Simulation summary

compound & space group & case & functional & E$_{vac}$ − E$_{VBM}$ [eV] \\
\hline
BiCuSe$_2$(102) surface & Pnma & outermost layer Se, subsurface 2 Cu, from the bulk band edges & HSE06 hybrid DFT & 5.23 \\
Zn$_2$Ti$_3$O$_8$(31-1) surface & C2/m & outermost layer O, subsurface O and Ti, from the bulk band edges & r2SCAN meta-GGA & 7.39 \\
Ca$_6$GeO$_8$(100) surface & Fm-3m & outermost layer Ca$_2$GeO$_4$, subsurface O, from the bulk band edges & r2SCAN meta-GGA & 4.98 \\
AgMoF$_6$(010) surface & P-1 & outermost layer F, subsurface 2 F, from the bulk band edges & r2SCAN+U & 6.90 \\
MgZnO$_2$(010) surface & Pna2$_1$ & outermost layer MgZnO$_2$, subsurface MgZnO$_2$, pattern: 2 of 2 that end so, from the bulk band edges & HSE06 hybrid DFT & 6.92 \\
BaGa$_2$Si$_2$O$_8$(11-1) surface & C2/c & outermost layer GaSi, subsurface 2 O, from the bulk band edges & r2SCAN meta-GGA & 7.21 \\
La$_2$Mn$_2$O$_3$Se$_2$(001) surface & I4/mmm & outermost layer half a plane of Se, subsurface Mn$_2$O, from the bulk band edges & HSE06 hybrid DFT & 6.15 \\
SrCaO$_2$(10-14) surface & R-3m & outermost layer SrCaO$_2$, subsurface SrCaO$_2$, from the bulk band edges & HSE06 hybrid DFT & 4.70 \\
Cu$_3$NbSeS$_3$(10-11) surface & R3m & outermost layer half a plane of Cu, subsurface 2 S, from the bulk band edges & HSE06 hybrid DFT & 5.21 \\
BaCr(PO$_4$)$_2$(100) surface & C2/m & outermost layer O, subsurface O, from the bulk band edges & r2SCAN meta-GGA & 7.23 \\
Mg$_2$HgZnS$_4$(001) surface & I-42m & outermost layer half a plane of HgZn, subsurface 2 S, from the bulk band edges & r2SCAN meta-GGA & 6.55 \\
MgTe(110) surface & P4$_2$/mnm & outermost layer half a plane of Mg$_2$Te$_2$, subsurface Mg, from the bulk band edges & HSE06 hybrid DFT & 6.67 \\
Ba2BiIrO6 & P-1 & (111) surface, ending in half a plane of Bi over Ba, from the bulk band edges & HSE06 hybrid DFT & 3.78 \\
Ba$_2$TiS$_4$(001) surface & Pnma & outermost layer Ba, subsurface 2 S, from the bulk band edges & HSE06 hybrid DFT & 5.15 \\
CsO$_7$P$_2$Y(010) surface & #14 & O-terminated, with O, O and O beneath, from the bulk band edges & r2SCAN meta-GGA & 7.39 \\
stannite-type Cu$_2$FeSnSe$_4$(110) surface & - & outermost layer Se, subsurface 2 Cu, from the bulk band edges & r2SCAN meta-GGA & 5.45 \\
Be$_2$GeSiAs$_4$(001) surface & I-4 & outermost layer half a plane of As, subsurface BeGe, from the bulk band edges & r2SCAN meta-GGA & 5.39 \\
MgCdTe$_2$(100) surface & P-4m2 & outermost layer CdTe, subsurface MgTe, from the bulk band edges & HSE06 hybrid DFT & 6.16 \\
Pb$_3$ZrTi$_2$O$_9$(010) surface & Pmm2 & outermost layer half a plane of PbO, subsurface TiO$_2$, PbO and ZrO$_2$, from the bulk band edges & HSE06 hybrid DFT & 5.69 \\
SrCaF4 & R-3m & (01-12) surface, ending in 2 F over SrCa, from the bulk band edges & r2SCAN meta-GGA & 8.24 \\
BaCuSi$_2$P$_3$(010) surface & P2$_1$/m & outermost layer BaCuP, subsurface SiP, from the bulk band edges & r2SCAN meta-GGA & 3.71 \\
K$_4$P$_2$O$_7$(10-10) surface & P6$_3$/mmc & outermost layer half a plane of K, subsurface 4 O, from the bulk band edges & HSE06 hybrid DFT & 5.12 \\
Cs$_2$NaC$_6$N$_9$(10-10) surface & P6$_3$/m & outermost layer N, subsurface Cs$_2$C$_2$N$_2$, from the bulk band edges & r2SCAN meta-GGA & 5.76 \\
WSi$_2$O$_6$(100) surface & C2/c & outermost layer 2 O, subsurface Si, from the bulk band edges & r2SCAN+U & 5.51 \\